Q: What does r²SCAN give for a neutral Mo vacancy (site 2 of 2) in Mo2Rh5Co (space group Amm2) (32-atom cell)?
A: The mean outward shift of the defect site's first shell of neighbours is -0.005 Å and the largest shift of a host atom is 0.046 Å.

Task: estimate the r²SCAN result for a neutral phosphorus-site vacancy (VP) in Ca₂BaP₂ (space group P3̄m1, trigonal) (cell size N_atoms = 45).
Answer: mean outward shift of the defect site's first shell of neighbours 0.024 Å and largest shift of a host atom 0.218 Å

Task: estimate the r²SCAN result for a neutral As vacancy (site 1 of 7) in InGa5AlAs7 (space group R3m) (42-atom cell) (remark: doubtful: the cells may differ in a second way, such as a distortion that only some of them made, so their differences needn't come from the stated change).
Answer: mean outward shift of the defect site's first shell of neighbours -0.236 Å and largest shift of a host atom 0.461 Å

Task: estimate the r²SCAN result for a neutral aluminum-site vacancy (VAl) (site 2 of 2) in AlGaIn₂P₄ (space group Pm, monoclinic) (cell size N_atoms = 32) (remark: doubtful: the cell, or its vacuum, may be too small for this result).
Answer: mean outward shift of the defect site's first shell of neighbours 0.280 Å and largest shift of a host atom 0.947 Å

Task: estimate the HSE06 result for a neutral O vacancy (site 1 of 3) in SnAl2O4 (space group Ama2) (42-atom cell).
Answer: mean outward shift of the defect site's first shell of neighbours -0.233 Å and largest shift of a host atom 0.258 Å

Task: estimate the r²SCAN result for neutral silicon on the scandium site (SiSc) in AlSc₂Si₂ (space group P4/mbm, tetragonal) (cell size N_atoms = 30).
Answer: mean outward shift of the defect site's first shell of neighbours -0.003 Å and largest shift of a host atom 0.073 Å

Q: What does r²SCAN give for a neutral Sr vacancy (site 1 of 2) in Sr3TiAl2O9 (space group P-3m1) (45-atom cell)?
A: The mean outward shift of the defect site's first shell of neighbours is 0.054 Å and the largest shift of a host atom is 0.084 Å.

Task: estimate the r²SCAN result for a neutral V vacancy (site 3 of 5) in V12AuGa3 (space group Pmmm) (32-atom cell).
Answer: mean outward shift of the defect site's first shell of neighbours -0.009 Å and largest shift of a host atom 0.069 Å

Q: What does r²SCAN give for a neutral Mo vacancy (site 2 of 3) in W4Mo3CrC8 (space group Amm2) (32-atom cell)?
A: The mean outward shift of the defect site's first shell of neighbours is 0.099 Å and the largest shift of a host atom is 0.115 Å.

Task: estimate the r²SCAN result for neutral magnesium on the lanthanum site (MgLa) (12-fold site) in Ag₄La₃Mg (space group P4/mmm, tetragonal) (cell size N_atoms = 32).
Answer: mean outward shift of the defect site's first shell of neighbours -0.163 Å and largest shift of a host atom 0.249 Å

Q: What does r²SCAN give for a neutral zirconium-site vacancy (VZr) (8-fold site) in Sn₃Zr₅N (space group P6₃/mcm, hexagonal) (cell size N_atoms = 36)?
A: The mean outward shift of the defect site's first shell of neighbours is -0.092 Å and the largest shift of a host atom is 0.102 Å.

Q: What does r²SCAN give for a neutral cadmium-site vacancy (VCd) (next to 4 Se) in Cd₂Mg₂Se₃Te (space group R3m, rhombohedral) (cell size N_atoms = 32)?
A: The mean outward shift of the defect site's first shell of neighbours is -0.070 Å and the largest shift of a host atom is 0.143 Å.

Q: What does r²SCAN give for a neutral selenium-site vacancy (VSe) (next to 4 In and 2 Sn) in Sn₃InSe₄ (space group P4/mmm, tetragonal) (cell size N_atoms = 32)?
A: The mean outward shift of the defect site's first shell of neighbours is -0.205 Å and the largest shift of a host atom is 1.083 Å.

Task: estimate the r2SCAN+D3(BJ) result for a neutral Bi vacancy in CaCu2Bi2O4Se2 (space group I4/mmm) (33-atom cell).
Answer: mean outward shift of the defect site's first shell of neighbours 0.166 Å and largest shift of a host atom 0.170 Å

Task: estimate the r²SCAN result for a neutral In vacancy (11-fold site) in ScCoIn5 (space group P4/mmm) (28-atom cell).
Answer: mean outward shift of the defect site's first shell of neighbours -0.141 Å and largest shift of a host atom 1.391 Å

Q: What does r²SCAN give for a neutral Y vacancy in Y2PdAg (space group P4/mmm) (32-atom cell)?
A: The mean outward shift of the defect site's first shell of neighbours is -0.019 Å and the largest shift of a host atom is 0.754 Å.